Simulation summary

According to DFT (r2SCAN), a neutral silicon antisite on the tungsten site in WMoSiGe3 in Amm2, no. 38 (simulation box of 36 atoms) has a near-Fermi-level density of states (DOS, window half-width ≈ 0.4 eV) of 0.287 states/eV per atom. At the vdW-DF3-opt1 level, a neutral vacancy on the tantalum sublattice (site 1 of 5) in Ta5C2N3 in Cm, no. 8 (simulation box of 30 atoms) shows a near-Fermi-level density of states (DOS, window half-width ≈ 0.4 eV) of 0.425 states/eV per atom. At the r2SCAN+rVV10 level, a neutral aluminum antisite on the silver site (14-fold site) in intermetallic Ag3Zn3Al2 in C2/m, no. 12 (simulation box of 32 atoms) shows a near-Fermi-level density of states (DOS, window half-width ≈ 0.4 eV) of 0.224 states/eV per atom. According to DFT (r2SCAN), a neutral vacancy on the magnesium sublattice (9-fold site) in intermetallic Mg8Pd2Sn3 in Cmmm, no. 65 (simulation box of 26 atoms) has a near-Fermi-level density of states (DOS, window half-width ≈ 0.4 eV) of 0.336 states/eV per atom. According to DFT (PBEsol), Au substituting for Co (11-fold site) in FeCo2Ge2 in Pmma (1 in 12) (remark: doubtful: it relaxed to a cell whose proportions differ from the given one's by over 8%) has a near-Fermi-level density of states (DOS, window half-width ≈ 0.4 eV) of 0.830 states/eV per atom, a spin polarization near the Fermi level of -29.59 %, a M_tot per cell of 15.31 μ_B and a maximum site-projected spin moment of 2.329 μ_B. At the hybrid DFT (HSE06) level, arsenic replacing germanium (site 1 of 3) in Si8C5Ge3 in Cm, no. 8 (site fraction 1/6) shows a near-Fermi-level density of states (DOS, window half-width ≈ 0.4 eV) of 0.101 states/eV per atom. At the DFT (r2SCAN) level, silver replacing rhodium in CeRh2Si2 (cerium rhodium silicide) in I4/mmm, no. 139 (site fraction 1/10) shows a near-Fermi-level density of states (DOS, window half-width ≈ 0.4 eV) of 0.999 states/eV per atom, a spin polarization near the Fermi level of 28.39 %, a M_tot per cell of 2.71 μ_B and a maximum site-projected spin moment of 0.670 μ_B. At the MS0 level, a neutral vacancy on the gallium sublattice (site 3 of 3) in intermetallic YFe6Ga6 in Immm, no. 71 (simulation box of 26 atoms) shows a near-Fermi-level density of states (DOS, window half-width ≈ 0.4 eV) of 0.424 states/eV per atom, a spin polarization near the Fermi level of -16.46 %, a M_tot per cell of 22.75 μ_B and a maximum site-projected spin moment of 2.073 μ_B. According to DFT (PBEsol), a neutral vacancy on the aluminum sublattice in Sr3Al2SnO9 (strontium aluminum tin oxide) in P-3m1, no. 164 (simulation box of 45 atoms) has a near-Fermi-level density of states (DOS, window half-width ≈ 0.4 eV) of 0.715 states/eV per atom. According to HISS, neutral interstitial hydrogen in CaCu11Si (calcium copper silicide) in P-1, no. 2 (simulation box of 26 atoms) has a near-Fermi-level density of states (DOS, window half-width ≈ 0.4 eV) of 0.217 states/eV per atom. According to vdW-DF-cx, a neutral Ag vacancy in HfAuAg in P4/nmm (24-atom cell) has a near-Fermi-level density of states (DOS, window half-width ≈ 0.4 eV) of 0.424 states/eV per atom. According to DFT (r2SCAN), nickel replacing palladium in B20 PdAl (site fraction 1/16) has a near-Fermi-level density of states (DOS, window half-width ≈ 0.4 eV) of 0.268 states/eV per atom.